First-principles data

At the r2SCAN+rVV10 level, NiGa2Se4 (P-3m1) shows a calculated density of 5.42 g cm⁻³, an energy above the convex hull of competing phases of -12 meV/atom and an atomisation energy per atom of 3.72 eV atom⁻¹.
At the r2SCAN+rVV10 level, BaNpO3 (Pm-3m) shows a formation enthalpy of -3.42 eV atom⁻¹.
At the r2SCAN+rVV10 level, AgInGeS4 (I-4) shows a calculated density of 4.37 g cm⁻³, an energy above the convex hull of competing phases of 18 meV/atom and an atomisation energy per atom of 3.65 eV atom⁻¹.
According to r2SCAN+rVV10, Sc2Sb (P4/nmm) has a calculated density of 5.09 g cm⁻³, an energy above the convex hull of competing phases of -31 meV/atom, an atomisation energy per atom of 4.66 eV atom⁻¹ and an electronic density of states at the Fermi level N(E_F) of 0.62 per eV per atom.
According to DFT-r2SCAN, CoIn4 (P4/mmm) (treated as non-magnetic) has a calculated density of 7.54 g cm⁻³, an atomisation energy per atom of 2.80 eV atom⁻¹ and an electronic density of states at the Fermi level N(E_F) of 0.648 per eV per atom.
At the DFT-r2SCAN level, Ca3SnSi2O9 (P21/c) shows a depth of the electron polaron state below the conduction band minimum of 2.37 eV, an energy gain on self-trapping of an excess electron of 0.64 eV and an energy gain from electron self-localization on a metal or metalloid atom of 0.64 eV.
According to DFT-r2SCAN, K3Ta(O2)4 (I-42m) has an A({001})/A_total from the Wulff construction of 7.7 %.
According to DFT-r2SCAN, ScCu2 (I4/mmm) has an average volume per atom of 14.8 Å3/atom.